formula, system, method, remark, result
Ga vacancy near the interface of SiO2 on the polar faces of GaN, "1.2 Å into the GaN from interface 2, the N face, (000-1), of GaN against SiO2, at a site bonded to 4 N", r²SCAN, one site in one model; the defect moves or rebonds away from this site; includes a wider rearrangement of the stack; not converged with the cell's size; the same calculation in HSE06 missed its lab check, effective Hubbard correlation energy U of the defect at charge 0 0.67 eV; effective Hubbard correlation energy U of the defect at charge -1 -0.34 eV
O_i near the a-Al2O3/a-InGa3Zn2O8 interface, "4.4 Å into the amorphous InGa3Zn2O8 from interface 1, bonded to 1 In + 2 O at charge +2, bonded to 1 Ga + 1 In + 1 Zn at charge -2", TASK, one site in one model; its depth differs with its charge; the same calculation in HSE06 missed its lab check, effective Hubbard correlation energy U of the defect at charge +1 -0.09 eV
H interstitial near the a-SiO2/β-Ga2O3(-201) interface, "5.2 Å into the β-Ga2O3 from interface 2, bonded to 1 O at charge +1, bonded to 2 Ga at charge -1", HISS, "one site in one model; the H stays a proton, with its electrons on the stack's own atoms; its depth differs with its charge; the same calculation in HSE06 missed its lab check", effective Hubbard correlation energy U of the defect at charge 0 -1.86 eV
zinc on the silicon site near the interface of a-SiO2 on a-InGaZnO4, "5.3 Å into the amorphous SiO2 from interface 1, at a site bonded to 4 O", HISS, one site in one model; involves a charge at which the stack's own anions bond to each other; the same calculation in HSE06 missed its lab check, effective Hubbard correlation energy U of the defect at charge -1 -0.37 eV
V_Ga near the interface of HfO2 with the (0001) face of GaN, "3.5 Å into the GaN from interface 1, the Ga face, (0001), of GaN against HfO2, at a site bonded to 4 N", r²SCAN, one site in one model; a lower electronic state wasn't relaxed; includes a wider rearrangement of the stack; a broken-symmetry spin state; the same calculation in HSE06 missed its lab check, effective Hubbard correlation energy U of the defect at charge 0 -0.55 eV
gallium on the hafnium site near the interface of a-HfO2 on a-InGaZnO4, "1.7 Å into the amorphous HfO2 from interface 2, at a site bonded to 6 O", HSE, one site in one model; involves a charge at which the stack's own anions bond to each other; this method missed its lab check, effective Hubbard correlation energy U of the defect at charge 0 -0.60 eV
near-interface carbon interstitial in SiO2/4H-SiC(11-20), "1.3 Å into the amorphous SiO2 from interface 2, bonded to 1 C + 1 H + 1 O + 1 Si at charge +2, bonded to 1 O + 2 Si at charge -2", r²SCAN, one site in one model; the defect moves or rebonds away from this site; the same calculation in HSE06 missed its lab check, effective Hubbard correlation energy U of the defect at charge +1 -0.76 eV
H interstitial near the a-Al2O3/β-Ga2O3(-201) interface, "0.2 Å into the β-Ga2O3 from interface 1, bonded to 1 O at charge +1, bonded to 3 Al at charge -1", TASK, one site in one model; includes a wider rearrangement of the stack; not converged with the cell's size; the same calculation in HSE06 missed its lab check, effective Hubbard correlation energy U of the defect at charge 0 -3.55 eV
near-interface carbon interstitial in Al2O3/4H-SiC(0001), "2.8 Å into the amorphous Al2O3 from interface 1, the Si face, (0001), of 4H-SiC against Al2O3, bonded to 1 Al + 2 O at charge +2, bonded to 2 Al + 1 H + 1 O at charge -2", r²SCAN, one site in one model; its rebonding leaves an atom further out short of a bond; the defect moves or rebonds away from this site; the same calculation in HSE06 missed its lab check, effective Hubbard correlation energy U of the defect at charge 0 0.82 eV; effective Hubbard correlation energy U of the defect at charge -1 1.10 eV
vacant Si site near the interface between a SiO2 overlayer and Si0.75Ge0.25(110) constrained to the in-plane lattice of Si, "2.6 Å into the Si0.75Ge0.25 from interface 2, at a site bonded to 2 Ge + 2 Si", TASK, one site in one model; includes a wider rearrangement of the stack; the same calculation in HSE06 missed its lab check, effective Hubbard correlation energy U of the defect at charge -1 0.58 eV
interstitial Si near the interface of HfO2/SiO2 on Si(001), "1.3 Å into the amorphous HfO2 from interface 2, the first interface of SiO2 with HfO2, bonded to 1 Hf + 3 O at charge +2, bonded to 3 O + 1 Si at charge 0", TASK, one site in one model; includes a wider rearrangement of the stack; its depth differs with its charge; the same calculation in HSE06 missed its lab check, effective Hubbard correlation energy U of the defect at charge +1 0.00 eV
vacant Ga site near the interface of pseudomorphic Al0.25Ga0.75N on GaN(0001), "1.0 Å into the Al0.25Ga0.75N from interface 2, the N face, (000-1), of GaN against Al0.25Ga0.75N, at a site bonded to 4 N", r²SCAN, one site in one model; the defect moves or rebonds away from this site; not converged with the cell's size; the same calculation in HSE06 missed its lab check, effective Hubbard correlation energy U of the defect at charge +3 0.89 eV
near-interface arsenic vacancy at the Al2O3/In0.5Ga0.5As(001) interface with cation termination, "7.9 Å into the In0.5Ga0.5As from interface 1, the upper cation-terminated (001) face of In0.5Ga0.5As against Al2O3, at a site bonded to 2 Ga + 2 In", r²SCAN, one site in one model; not converged with the cell's size; the same calculation in HSE06 missed its lab check, effective Hubbard correlation energy U of the defect at charge 0 -0.04 eV; effective Hubbard correlation energy U of the defect at charge -1 0.40 eV
"vacant In site close to the coherent, pseudomorphic In0.5Ga0.5As/InP(001) interface", "5.1 Å into the In0.5Ga0.5As from interface 1, at a site bonded to 4 As", HISS, one site in one model; the defect moves or rebonds away from this site; not converged with the cell's size; the same calculation in HSE06 missed its lab check, effective Hubbard correlation energy U of the defect at charge +2 -0.44 eV; effective Hubbard correlation energy U of the defect at charge +1 1.05 eV; effective Hubbard correlation energy U of the defect at charge 0 -0.82 eV
a Ga vacancy near the interface of SiO2 on the polar faces of Al0.25Ga0.75N, "5.8 Å into the Al0.25Ga0.75N from interface 1, the metal face, (0001), of Al0.25Ga0.75N against SiO2, at a site bonded to 4 N", HISS, one site in one model; the defect moves or rebonds away from this site; not converged with the cell's size; an unsure charge correction; a broken-symmetry spin state; the same calculation in HSE06 missed its lab check, effective Hubbard correlation energy U of the defect at charge +2 0.24 eV
arsenic vacancy near the interface between HfO2 and Ga-terminated GaAs(001), "7.6 Å into the GaAs from interface 1, the upper cation-terminated (001) face of GaAs against HfO2, at a site bonded to 4 Ga", TASK, one site in one model; includes a wider rearrangement of the stack; the same calculation in HSE06 missed its lab check, effective Hubbard correlation energy U of the defect at charge -1 1.09 eV
Si on Hf's site near the interface of monoclinic HfO2(001) on amorphous SiO2, "5.8 Å into the monoclinic HfO2 from interface 1, at a site bonded to 7 O", HISS, one site in one model; its depth differs with its charge; the same calculation in HSE06 missed its lab check, effective Hubbard correlation energy U of the defect at charge 0 4.25 eV
an As vacancy near the interface of HfO2 on In-terminated InAs(001), "5.0 Å into the InAs from interface 1, the upper cation-terminated (001) face of InAs against HfO2, at a site bonded to 4 In", HISS, one site in one model; the defect moves or rebonds away from this site; not converged with the cell's size; the same calculation in HSE06 missed its lab check, effective Hubbard correlation energy U of the defect at charge -2 -0.21 eV
interstitial H atom close to the interface of amorphous HfO2 with single-layer WS2, "0.4 Å into the monolayer WS2 from interface 2, bonded to 1 O at charge +1, bonded to 1 Hf at charge -1", TASK, one site in one model; the same calculation in HSE06 missed its lab check, effective Hubbard correlation energy U of the defect at charge 0 -2.62 eV
carbon on the hafnium site near the interface of a-HfO2 on a-InGaZn4O7, "1.2 Å into the amorphous HfO2 from interface 1, at a site bonded to 5 O", HSE, one site in one model; includes a wider rearrangement of the stack; involves a charge at which the stack's own anions bond to each other; this method missed its lab check, effective Hubbard correlation energy U of the defect at charge +1 -1.32 eV
N occupying the oxygen site in amorphous 1:4:1 In-Ga-Zn oxide, "at an O site originally bonded to Ga at 1.85 Å, Ga at 1.91 Å, Ga at 2.01 Å", DD-PBE0, "a learned potential made the glass; not checked against measurements, and a related check on crystals missed; a single hole may be bound too weakly; one site in one model; includes a lasting rearrangement of the glass", effective correlation energy U -0.90 eV
vacant Ge site near the boundary between HfO2 and a Ge(001) substrate, "4.7 Å into the Ge from interface 1, the upper (001) face of Ge against HfO2, at a site bonded to 4 Ge", TASK, one site in one model; not converged with the cell's size; the same calculation in HSE06 missed its lab check, effective Hubbard correlation energy U of the defect at charge 0 1.14 eV; effective Hubbard correlation energy U of the defect at charge -1 -0.19 eV; effective Hubbard correlation energy U of the defect at charge -2 0.56 eV; effective Hubbard correlation energy U of the defect at charge -3 0.32 eV
O interstitial adjacent to the Ga-terminated GaAs(001)/Al2O3 interface, "0.5 Å into the GaAs from interface 2, the lower cation-terminated (001) face of GaAs against Al2O3, bonded to 1 As + 1 Ga at charge 0, bonded to 1 Al + 2 Ga at charge -2", TASK, one site in one model; its depth differs with its charge; the same calculation in HSE06 missed its lab check, effective Hubbard correlation energy U of the defect at charge -1 -1.70 eV
N_i near the SiO2/Si3N4 interface, "1.3 Å into the amorphous Si3N4 from interface 1, bonded to 1 N + 1 Si at charge +1, bonded to 1 N + 2 Si at charge -1", TASK, one site in one model; the same calculation in HSE06 missed its lab check, effective Hubbard correlation energy U of the defect at charge 0 1.94 eV
Zn on Si's site near the interface of pseudomorphic Si0.75Ge0.25 on Si(001), "2.0 Å into the Si from interface 1, at a site bonded to 4 Si", HISS, one site in one model; the same calculation in HSE06 missed its lab check, effective Hubbard correlation energy U of the defect at charge -1 0.49 eV